First-principles data

At the optB88-vdW//rev-vdW-DF2 level, SiCl adsorbed on Rh(211) (1.07 nm² cell) (remark: the surface itself rearranges; a forced packing, past saturation) shows a mean formation energy per adsorbate (12.2 per nm², against SiH4(g), HCl(g) and H2(g)) of -2.14 eV.
At the r2SCAN+rVV10 level, m-Hf0.5Zr0.5O2 (space group P21/c) with substitutional La at 3.12% and Al at 3.12% of cation sites plus charge-compensating vacancies at 1.56% of O sites (stress-free, one quasi-random Hf15Zr15LaAlO63 cell) shows a mean Bader charge of La of 2.13 e, a mean Bader charge of Hf of 2.72 e, a mean Bader charge of Zr of 2.68 e, a mean Bader charge of Al of 2.60 e and a mean Bader charge of O of -1.36 e.
According to r2SCAN+rVV10, the reaction C2H5* + H2 → C2H6 + H* at a full inhibitor layer of iodoethane (bound by EtI + H* → C2H5* + HI; 4.5 per nm²) on amorphous Al2O3 with 7.2 OH per 100 Å² of surface (1.11 nm² cell) (remark: one patch of a glass that a learned potential made; the slab has a lower form) has a lower bound on the transition state's imaginary frequency of 943 cm-1.
At the DD-PBE0 level, O_i defect in amorphous In-Zn oxide, cation ratio In:Zn = 5:1 (at a site where it rests at charge 0 as a peroxide ion, with O bonded to In at 2.11 Å, In at 2.17 Å, and O bonded to In at 2.12 Å, In at 2.16 Å) (remark: a learned potential made the glass; not checked against measurements, and a related check on crystals missed; a single hole may be bound too weakly; one site in one model; includes a lasting rearrangement of the glass; a lower form of another sort isn't counted) shows an effective correlation energy U of -1.68 eV.
At the r2SCAN+rVV10 level, the reaction La(Me2amd)3* → La vacancy + La(Me2amd)3(g) (Me2amd = N,N'-dimethylacetamidinate) at a top La atom (originally bonded to 9 F) on (0001) LaF3 (1.33 nm² cell) (remark: not checked against measurements; a state may be metastable; crowded by its periodic images) shows a desorption energy of the etch product of 4.22 eV.
At the RPBE on r2SCAN geometries level, Rh on Al's site in CuAl2 (I4/mcm) (rich limits set by the pure elements or spontaneous vacancies, ignoring other compounds) (remark: not checked against measurements) shows a solution energy (Cu-rich, Rh from bulk Rh) of -0.75 eV and a solution energy (Al-rich, Rh from bulk Rh) of -0.52 eV.
According to DD-RSH-CAM, C on the Ta site in B-Ta2O5 (remark: this method missed its lab check) has a transition level above valence band (+3/+2) of 1.52 eV and a transition level below conduction band (+3/+2) of 4.14 eV.
At the HSE06 ΔSCF on r2SCAN+rVV10 geometries level, a surface N atom (bonded to 2 H and Si, and to In of the adsorbate; donating an H bond to N; 0.1 Å above the adsorbate-free surface's top heavy atom) beside reacted InMe3 (split into C2H6In (on N) and CH3 (on Si)) on amorphous Si3N4 with 4.3 NH2 and 4.3 NH per nm² (coverage 0.86 per nm²) (remark: its lab check passed, but had no case like this; one small patch, and a learned potential made the glass; the surface is metastable, as it has a lower form; other products may be lower) shows a core-level N 1s binding energy (from the vacuum level of the adsorbate-free surface, calibrated to one measured line) of 403.70 eV and a core-level N 1s binding-energy shift (relative to the substrate's own line) of 2.62 eV.
At the transition-state theory on r2SCAN+rVV10 level, the reaction O-WF5* + SiH4 → O-WHF4* + SiH3F (ligand swap with a co-reactant; following O-H* + WF6 → O-WF5* + HF; the grafted W is bonded to one O of the surface) on α-cristobalite SiO2(101) with 4.9 single Si-OH groups per nm² (1.63 nm² cell) (remark: not checked against measurements) shows a log10 of the rate constant of crossing the barrier in s⁻¹ (from the adsorbed state, 300 °C) of 1.3 and a log10 of the rate constant of crossing the barrier in s⁻¹ (from the adsorbed state, 400 °C) of 2.7.
At the harmonic transition-state theory on RPBE//rev-vdW-DF2 level, the reaction H2O* + Br* → HBr* + OH* on Mo/N-terminated β-Mo2N(001) (remark: only an estimate, as no saddle converged) shows a log10 of the forward rate constant in s⁻¹ (200 °C, per site at unit coverages) of -2.0, a log10 of the forward rate constant in s⁻¹ (300 °C, per site at unit coverages) of 0.6 and a log10 of the forward rate constant in s⁻¹ (400 °C, per site at unit coverages) of 2.4.
According to PBE0-D3(BJ)//ωB97X-D3(BJ), the reaction H2S2(g) → HSS(g) + H(g) (parent molecule: disulfane) (remark: not checked against measurements) has a bond dissociation energy at 0 K of 2.96 eV.
At the transition-state theory on HSE06-D3(BJ)//r2SCAN+rVV10 with a ωB97M-V cluster correction level, the etch step (*Ge)(*Si)SiCl2 + HCl(g) → (*Ge)SiCl3 + *SiH (HCl breaking the Si-Si back bond; once the site has reacted with 1 Cl2) on Si0.5Ge0.5(100)-(2×1), with one Cl on each dimer atom (1.22 nm² cell) (remark: r2SCAN+rVV10 missed its lab check on barriers; includes the strain of a crowded layer; one random arrangement of the alloy) shows a log10 of the rate of crossing the barrier in s⁻¹ (from the gas at 1 Torr, per free site, 25 °C) of -26.0, a log10 of the rate of crossing the barrier in s⁻¹ (from the gas at 1 Torr, per free site, 250 °C) of -13.8, a log10 of the rate of crossing the barrier in s⁻¹ (from the gas at 1 Torr, per free site, 600 °C) of -7.2, a log10 of the rate constant of crossing the barrier in s⁻¹ (from the adsorbed state, 25 °C) of -19.4 and a log10 of the rate constant of crossing the barrier in s⁻¹ (from the adsorbed state, 250 °C) of -6.4.
At the harmonic transition-state theory on r2SCAN+rVV10//rev-vdW-DF2 level, the reaction SiH2N(CH3)2* → SiHN(CH3)2* + H* on Si-terminated NbSi2(10-12) (remark: the same calculation in rev-vdW-DF2 missed its lab check on barriers) shows a log10 of the forward rate constant in s⁻¹ (200 °C) of 9.8, a log10 of the forward rate constant in s⁻¹ (300 °C) of 10.4, a log10 of the forward rate constant in s⁻¹ (400 °C) of 10.8 and a log10 of the backward rate constant in s⁻¹ (300 °C, per site at unit coverages) of 8.6.
At the DD-RSH-CAM level, interstitial W in AlIn3As4 (P-43m) (an ordered alloy) (remark: a lower state may be missing; spin-orbit coupling matters here, and is left out; less sure for a partly filled d or f shell; this method missed its lab check) shows a transition level above valence band (+3/+2) of 0.50 eV, a transition level below conduction band (+3/+2) of 0.65 eV, a transition level above valence band (+2/+1) of 0.82 eV, a transition level below conduction band (+2/+1) of 0.33 eV, a transition level above valence band (+1/0) of 1.11 eV and a transition level below conduction band (+1/0) of 0.04 eV.
According to B2GP-PLYP-D3(BJ)//ωB97X-D3(BJ), gaseous AgBr (name: silver monobromide) (remark: not checked against measurements) has a vertical electron affinity of 1.44 eV, an adiabatic electron affinity of 1.54 eV and an anion vertical detachment energy of 1.65 eV.
At the PBE0-D3(BJ) level, the gas-phase reaction Si(SH)4 → Si(SH)3 + SH (remark: not checked against measurements) shows a bond dissociation enthalpy at 298 K of 353.0 kJ/mol and a reaction entropy at 298 K and 1 bar of 164 J/(mol K).
According to PBE0-D3(BJ)//ωB97X-D3(BJ), the gas-phase dissociative ionization e⁻ + BMe2(SMe) → BMe2⁺ + SMe + 2 e⁻ (remark: not checked against measurements) has a thermochemical threshold energy at 0 K of 10.53 eV.
According to rev-vdW-DF2//r2SCAN+rVV10, the reaction HfCpCl3 → Hf(C5H5)Cl2* + Cl* (HfCpCl3 = trichloro(cyclopentadienyl)hafnium) at a full inhibitor layer of acetylacetone (enol) (bound by Hacac → C5H7O2* + ½ H2; 2.7 per nm²), less one molecule per cell, on pristine W(110) (1.48 nm² cell) (remark: not checked against measurements) has a transition-state energy (relative to the separated reactants) of -1.84 eV, an activation barrier (from the adsorbed state) of 0.34 eV and a reaction energy (from the separated reactants to the adsorbed products) of -2.00 eV.
According to HSE06 on r2SCAN geometries, amorphous InGaZnO4 (defect-free) (remark: such values missed their lab check; a learned potential made the glass) has a mean size of the quadrupole coupling C_Q of ¹⁷O (mean over 8 quenched samples) of 3.77 MHz, a mean size of the quadrupole coupling C_Q of ¹⁷O (lowest of 8 quenched samples) of 3.41 MHz, a mean size of the quadrupole coupling C_Q of ¹⁷O (highest of 8 quenched samples) of 4.02 MHz, a scatter (1σ) of the mean size of the quadrupole coupling C_Q of ¹⁷O (over 8 quenched samples) of 0.19 MHz, a mean size of the quadrupole coupling C_Q of ⁶⁷Zn (mean over 8 quenched samples) of 22.7 MHz and a mean size of the quadrupole coupling C_Q of ⁶⁷Zn (lowest of 8 quenched samples) of 19.9 MHz.
At the r2SCAN-D4/SMD//B3LYP-D4 level, Si–N bond cleavage in the silicon nitride cluster model Si(NH2)3-NH2 by F⁻ with NH4⁺ in aqueous solution (3 further explicit waters, etchant at 1 mol/L, its parts already together, associative path) (remark: this method missed its lab check; the change with temperature is unreliable; ωB97M-V's Si-N barriers are far below those from measured etch rates) shows a log10 of the Eyring rate per bond in s⁻¹ (80 °C, 1 mol/L of preassociated etchant) of 6.0.
At the optB88-vdW//rev-vdW-DF2 level, Mo(OH)Cl4 on the (110) surface of molybdenum (remark: the same calculation in rev-vdW-DF2 missed its lab check; some starts fell apart, so it may be short-lived) shows a formation energy (against Mo(s), HCl(g), H2O(g) and H2(g)) of -6.86 eV.
According to hybrid DFT (HSE06), an O vacancy with one H inside, in amorphous InGaO (cation ratio In:Ga = 2:1) (remark: a learned potential made the glass; not checked against measurements; in r2SCAN it would probably ionise first at some sites) has a standard deviation over sites of the lowest single-hop barrier (charge +1, H moves among the metals) of 0.66 eV and a standard deviation over sites of the lowest single-hop barrier (charge +1, from H on metal to a hydroxyl) of 0.35 eV.
At the HISS level, Ag on the Hf site in monoclinic HfO2 (net spin 1 μB at charge -2 and 0 μB at charge -3) (remark: the host also self-traps holes; such values missed their lab check) shows an emission width at 0 K (hole capture at charge -3) of 0.45 eV.
At the TASK on r2SCAN+rVV10 geometries level, (001)-oriented polar orthorhombic Hf0.5Zr0.5O2 (space group Pca2_1) between short-circuited (110)-oriented molybdenum electrodes (8 cation planes thick, ordered alloy, bcc Mo strained to fit the film, abrupt single-domain model, polarization counted from cubic fluorite, with Y in place of all the outermost cations and 1/2 O removed for each outermost cation at its top interface, polarized toward the top interface) (remark: the same calculation in HSE06 missed its lab check) shows an electron barrier (interface that the polarization points away from) of 1.78 eV, an electron barrier (interface that the polarization points toward) of 1.05 eV, a hole barrier (interface that the polarization points away from) of 3.53 eV and a hole barrier (interface that the polarization points toward) of 4.26 eV.